crystal	space group	theory	ΔEf [eV per atom]
CaAlF₆	Fm3̄m, #225	LDA	-3.4
MgInSc₂Ni	Cmcm, #63	HSE06	-0.4